a mean-field microkinetic model on rev-vdW-DF2 (worse than guessing on published processes) run on MoO2Br2/HCOOH thermal ALD process for Mo on Mo(110), doses: 10 Pa for 2 s then 100 Pa for 10 s, with 5 s purges (remark: this model missed its lab check; saturation is unsure, as dense layers rebuild the surface; no growth of Mo, with solid C favoured; that may be false, as this functional puts deposition too far uphill; the cycles swing, perhaps falsely, and their mean is taken) finished: net Mo atom uptake per ALD cycle at 100 °C = 0.048 atoms/nm²
a mean-field microkinetic model on r2SCAN+rVV10//rev-vdW-DF2 (worse than guessing on published processes) run on thermal ALD of MoSi2 on Si-terminated tetragonal MoSi2(112) from Mo(C6H6)2, then SiH4, doses: 10 Pa for 2 s then 100 Pa for 10 s, with 5 s purges (remark: this model missed its lab check; the model has no sink for the precursor's carbon, so any that stays limits growth; saturation is unsure, as dense layers rebuild the surface; no growth of MoSi2, with solid SiC favoured; that may be false, as this functional puts deposition too far uphill; not yet steady; the lack of growth may be false, as a ligand can't leave in the model) finished: net Mo atom uptake per ALD cycle at 300 °C = 0.021 atoms/nm², net Si atom uptake per ALD cycle at 300 °C = 0.041 atoms/nm²
a mean-field microkinetic model on rev-vdW-DF2 (worse than guessing on published processes) run on thermal ALD of Mo3Si on Si-terminated Mo3Si(110) from MoOCl4, then SiHCl3, then H2, doses: 10 Pa for 2 s then 100 Pa for 10 s then 100 Pa for 10 s, with 5 s purges (remark: this model missed its lab check; some by-products' volatility is assumed; saturation is unsure, as dense layers rebuild the surface; by-products leave only because the model's crowding weakens their binding; self-limited growth, off the film's composition; the amount may depend on the film's assumed reach) finished: net Mo atom uptake per ALD cycle at 300 °C = 0.17 atoms/nm², net Si atom uptake per ALD cycle at 300 °C = 0.34 atoms/nm²